Computed values

With r²SCAN, we obtain for FeHf2Si2 [#127] an E_f of -0.70 eV atom⁻¹.
With r²SCAN, we obtain for CsNa2Se4Ta [#121] an E_f of -1.25 eV atom⁻¹.
Calculations on Co2O10V3 [#12] with r²SCAN yield an E_f of -2.08 eV atom⁻¹.
With r²SCAN, we obtain for BaF8Sc2 [#65] an E_f of -4.21 eV atom⁻¹.
Calculations on Ca2VTcO6 [P21/c] with r²SCAN+U yield an E_f of -2.72 eV atom⁻¹.
With r²SCAN+U, we obtain for Ba2Co2O5 [#5] an E_f of -2.05 eV atom⁻¹.
With GGA-PBE, we obtain for S4TaTl3 [#217] an E_f of -0.70 eV atom⁻¹.
Calculations on Th2Rh5B4 [Fmmm] with r²SCAN yield an E_f of -0.72 eV atom⁻¹.
Calculations on Na2BF3(BF4)2 [P1] with r²SCAN yield an E_f of -3.11 eV atom⁻¹.
With r²SCAN+rVV10, we obtain for RbSb2Zn2 [#139] an E_f of -0.33 eV atom⁻¹.
Calculations on Al2HgTe4 [#12] with r²SCAN+rVV10 yield an E_f of -0.41 eV atom⁻¹.
Calculations on Gd2Ta11Os7 [P2/m] with r²SCAN yield an E_f of -0.26 eV atom⁻¹.
Calculations on S2TeTm2 [#71] with r²SCAN yield an E_f of -2.15 eV atom⁻¹.
Calculations on O6PbTa2 [#123] with r²SCAN yield an E_f of -2.71 eV atom⁻¹.
Calculations on AsBaHZn [#129] with GGA-PBE yield an E_f of -0.65 eV atom⁻¹.
Calculations on AlLiNa2P2 [#115] with r²SCAN yield an E_f of -0.74 eV atom⁻¹.